First-principles data

| compound | space group | system | method | remark | result |
|---|---|---|---|---|---|
| Li2TaNbO6 | Fm-3m | - | r²SCAN | doubtful | direction-averaged hole mass m_h (harmonic mean) 1.608 m_e |
| zinc blende Si₀.₅Ge₀.₅ | No. 216 | - | PBE0 | - | computed E_g (direct) 3.280 eV |
| CuPt-ordered In₀.₅Ga₀.₅Sb | - | - | PET-OMat-S (machine-learned potential) | - | V/N 33.3 A^3/atom |
| NaLaW2O8 | I-4 | +3% uniaxial strain along [001] | GGA-PBE | - | average lateral strain -0.646 % |
| Sr2RuO2S2 | Imm2 | +1.5% uniaxial strain along [001] | GGA-PBE | - | N(E) within ~0.2 eV of E_F 0.433 states/eV per atom; strain energy E_s 1.494 meV per atom; uniaxial stress (tension positive) 1.685 GPa |
| ordered In₀.₅Ga₀.₅P₀.₇₅As₀.₂₅ | No. 160 | +3% strain applied along the [0001] axis | HSE06 | - | computed bandgap energy 0.78 eV |
| ordered PtGe₀.₂₅Si₀.₇₅ | No. 26 | -1% strain applied along the [010] axis | PET-OMAD-S (machine-learned potential) | - | strain energy E_s 0.914 meV per atom; uniaxial stress (tension positive) -1.870 GPa |
| 2H-molybdenum(IV) telluride | - | -0.75% (0001) biaxial strain | GLLB-SC | - | electron band mass 0.46 m_e |